Calculated properties

crystal & symmetry & case & method & remark & result \\
\hline
amorphous In2O3 & - & reaction In-O + CH3OH → In-OCH3 + H-O of one molecule with one In-O bond, at one 2.12 Å bond picked for a low product, with the attacked In bonded to 6 O, and the leaving O to 4 In at angles of 94°, 94° and 115° to the bond & r2SCAN+rVV10 & this method missed its lab check on reaction energies; a learned potential made the glass; other bonds change too; the search is unsure in glasses with a metal; the molecule splits at another bond first; the attacked bond doesn't fully break & free energy of reaction (each gas at 1 bar, 25 °C) 1.04 eV; free energy of reaction (each gas at 1 bar, 400 °C) 1.78 eV; free energy of reaction (each gas at 1 bar, 900 °C) 2.72 eV \\
amorphous ternary oxide containing indium and zinc in a mole ratio of 1 to 1 & - & In atom (bonded to 6 O; 3.97 Å from the defect) at an O vacancy (charge 0; the missing O was bonded to 1 In and 3 Zn; nearest metals In at 1.5 Å, Zn at 1.9 Å, Zn at 2.2 Å, Zn at 2.9 Å and Zn at 3.3 Å) & r2SCAN & such values missed their lab check, which had only other elements; a learned potential made the glass & quadrupole coupling C_Q of ¹¹⁵In -27 MHz; field-gradient asymmetry η 0.41 \\
HfO$_2$($\bar{1}$11) (monoclinic, hydroxylated, 2.3 terminal OH nm⁻² + 2.3 bridging OH nm⁻²) & - & Si atom (in C3H9Si; bonded to 3 C, and to O of the surface) of reacted SiMe3F (split into C3H9Si (on O) and F (on Hf)), surface coverage 0.76 nm⁻² & PBEsol ΔSCF on r2SCAN+rVV10 geometries & its lab check passed, but had no case like this; other products may be lower & core-level Si 2p3/2 binding energy (from the vacuum level of the adsorbate-free surface, calibrated to one measured line) 106.38 eV \\
TiSi & Pnma, orthorhombic & diffusion of interstitial S, [001] direction, where diffusivity is lowest & RPBE + harmonic transition-state theory on rescaled r2SCAN geometries and vibrations & not checked against measurements; most of the impurity would be trapped at vacancies, so a measured diffusivity would be lower & log10 of the diffusivity in m²/s (100 °C) -34.5; log10 of the diffusivity in m²/s (400 °C) -21.8; log10 of the diffusivity in m²/s (800 °C) -16.0; activation energy of diffusion (Arrhenius slope at 400 °C) 2.11 eV; log10 of the diffusion prefactor D0 in m²/s (400 °C) -6.1 \\
amorphous In-Zn oxide (In:Zn = 1:2) & - & O atom (bonded to 2 In and 3 Zn; 2.53 Å from the defect) at interstitial H (charge -1; as H on metal; nearest metals Zn at 1.6 Å, In at 1.9 Å, Zn at 2.1 Å, Zn at 2.6 Å and Zn at 3.2 Å) & r2SCAN & not checked against measurements; a learned potential made the glass; usually not the lowest form at this charge; without the cell's charged background, about 0.2 eV higher per unit of positive charge; with the core hole its sign may differ & initial-state O 1s binding-energy shift (relative to its element's mean in the defect-free film) -0.11 eV; initial-state O 1s binding-energy shift (relative to the same atom without the defect) -0.03 eV \\
O-for-N substitution at a dangling-bond N back-bonded to two Si, near the Si$_3$N$_4$/GaN interface on the polar faces & - & interface 2, GaN (000$\bar{1}$) (N face)/amorphous Si$_3$N$_4$, d = 2.5 Å into the Si$_3$N$_4$ & r2SCAN & one site in one model; one charge is only metastable; the glass itself may hold the carrier; its depth differs with its charge; the same calculation in HSE06 missed its lab check & transition level above valence band of GaN (0/-1) 3.23 eV; transition level above valence band of GaN (0/-2) 3.15 eV \\
one Se atom on free-standing single-layer 1H-MoS$_2$ with an opposite-face S divacancy of minimal separation & - & - & rev-vdW-DF2 on r2SCAN+rVV10 geometries & barely checked against measurements & binding energy (at its deepest site, against the free atom, positive if bound) 5.19 eV; energy relative to an adatom on the pristine sheet (at its deepest site) -3.55 eV \\
cluster of 4 Zn atoms on adsorbate-free Ge(100) in the p(2×2) buckled-dimer reconstruction & - & most stable 3D or vertical isomer & r2SCAN+rVV10 & - & shortest Zn-Zn distance within the cluster 2.38 Å; shortest distance to a surface Ge atom 2.46 Å; net Bader charge on the cluster 0.74 e; net Hirshfeld spin moment on the cluster 0.0 μB; adhesion energy against the free cluster frozen in this shape (positive if bound) 4.94 eV \\
Sn at the (10-13)[1-210] symmetric tilt grain boundary in hcp Ru & - & substituting for Ru, 1.5 solute atoms per nm² & r2SCAN & - & shortest Sn-Ru distance 2.78 Å; Bader charge of the Sn solute 0.58 e; expansion normal to the boundary, relative to the clean one 0.06 Å \\
Al(OH)$_2$(H$_2$O)–NH$_2$ + H2O (aqueous Al–N cleavage, AlN cluster model) & - & hydrolysis pathway, in pure water, 3 extra water molecules treated explicitly & PBE0-D3(BJ)/SMD//B3LYP-D4 & this method missed its lab check; the change with temperature is unreliable; the metal has fewer neighbors than in many solids, so may react far more easily than its film; the metal may hold too few waters; ωB97M-V's barriers on metals are below measured ones & log10 of the Eyring rate per bond in s⁻¹ (80 °C, in pure water) 6.9; log10 of the Eyring rate per bond in s⁻¹ (160 °C, in pure water) 6.6 \\
wurtzite ZnO with germanium substituted on 2.08% of cation sites and a compensating cation-vacancy concentration of 2.08% of cation sites & - & relaxed lattice parameters and positions (zero stress), one Zn$_{46}$GeO$_{48}$ SQS, no configurational averaging & r2SCAN & not checked against measurements & electromechanical coupling kt² 7.8 % \\
amorphous ternary oxide containing indium and zinc in a mole ratio of 1 to 5 & - & O atom (bonded to 1 In and 3 Zn; 3.17 Å from the defect) at interstitial H (charge +1; as a hydroxyl; nearest metals Zn at 2.3 Å, Zn at 2.4 Å, Zn at 2.8 Å, Zn at 2.8 Å and Zn at 2.8 Å) & r2SCAN & not checked against measurements; a learned potential made the glass; without the cell's charged background, about 0.2 eV higher per unit of positive charge; with the core hole its sign may differ & initial-state O 1s binding-energy shift (relative to its element's mean in the defect-free film) 0.17 eV; initial-state O 1s binding-energy shift (relative to the same atom without the defect) 0.42 eV \\